Simulation summary

In3Al2PSb4 (Cm, #8) by LDA (remark: doubtful: it includes the strain energy of another functional's geometry) -> E_f -0.1 eV per atom